Computed values

Crystal; System; Functional; Remark; Reaction energy of the ligand uptake step [eV]
fluorinated m-ZrO2(-111) with 18.0 F/nm²; "reaction Zr* + F* + Ga(NMe2)3(g) → Zr(NMe2)* + GaF(NMe2)2(g) at a top Zr atom (originally bonded to 6 F; already out on the surface, 6.4 Å from its lattice site), rebuilt surface structure, A_cell = 1.33 nm²"; HSE06-D3(BJ)//r²SCAN+rVV10; "not checked against measurements; includes a rearrangement of the surface; the surface has many rebuilt forms, and lower ones may exist; the surface is metastable, as it has a lower form"; 0.03